Computed values

We ran r²SCAN, of the electrons alone, at long wavelengths on CsLiPb2Te3 in R3m and found that its birefringence is 0.673 and its refractive index is 3.081. When CdI2-type GeI2 in P-3m1 is calculated with r²SCAN, of the electrons alone, at long wavelengths, the birefringence is 0.588 and the refractive index is 2.712. We ran r²SCAN, of the electrons alone, at long wavelengths on KYHgTe3 in Cmcm and found that its birefringence is 0.485 and its refractive index is 2.688. When WMoO6 in Pc is calculated with r²SCAN, of the electrons alone, at long wavelengths, the birefringence is 0.370 and the refractive index is 2.373. When Na2SiO3 in Cmc21 is calculated with r²SCAN, of the electrons alone, at long wavelengths, the birefringence is 0.014 and the refractive index is 1.528. Experiment gives it a refractive index of 1.52 (298 K, solid). We ran r²SCAN, of the electrons alone, at long wavelengths on NaZn4P3 in P4/mmm and found that its birefringence is 0.407 and its refractive index is 3.073. When NaMgBO3 in C2/c is calculated with r²SCAN, of the electrons alone, at long wavelengths, the birefringence is 0.069 and the refractive index is 1.615. We ran r²SCAN, of the electrons alone, at long wavelengths on Bi(TeO3)F in P21/c and found that its birefringence is 0.238 and its refractive index is 2.137.